InY2RbS4 (P-6m2, No. 187) was studied in PBEsol+SOC, where its computed energy gap equals 1.44 eV. Cu2NiAl3 (P4/mmm) was studied in HSE12s, where its computed energy gap equals 0.00 eV. Cd4TaNbN6 (C2) was studied in HISS, where its computed energy gap equals 2.58 eV. Within r²SCAN+D3(BJ), Sr3Ba3Se2Te4 (C2, No. 5) is found to have a computed energy gap of 2.16 eV. Ag5NaPo2F2 (I4/mmm, No. 139) was studied in r²SCAN, where its computed energy gap equals 0.00 eV. Within HSE, Zn2HgCdSe4 (P-42m, No. 111) is found to have a computed energy gap of 1.28 eV. Within GGA-PBEsol, Zr2MoCu (P4/mmm) is found to have a computed energy gap of 0.00 eV. Within HISS, La3Te2S (P-3m1, No. 164) (at 6 GPa) is found to have a computed energy gap of 0.00 eV. BaPtNiAs2 (I-4m2) was studied in HSE, where its computed energy gap equals 0.00 eV. Pd2La2O5 (P4_2/m, No. 84) was studied in WC, where its computed energy gap equals 1.08 eV. MgSb4O8 (P-1) was studied in SCAN0, where its computed energy gap equals 3.51 eV. Within HSE, Zn2HgBeMg2Te4S2 (P1, No. 1) is found to have a computed energy gap of 2.06 eV. Within evGW0@r²SCAN, AlSiCN (P3m1, No. 156) (at 4 GPa) is found to have a computed energy gap of 4.89 eV. Within HISS, AlGa3InSb5 (R3m, No. 160) (+2% (0001) biaxial strain) is found to have a computed energy gap of 0.64 eV. Within HISS, stannite-type ZnCu2GeS4 (+2.4% strain along [001], no Poisson relaxation) is found to have a computed energy gap of 2.32 eV. In experiments on unstrained ZnCu2GeS4 (stannite, I-42m), the band gap is 2.25 eV (300 K, direct). Nb2VRh (P4/mmm) (+1.5% biaxial strain in the (001) plane) was studied in r²SCAN, where its computed energy gap equals 0.00 eV.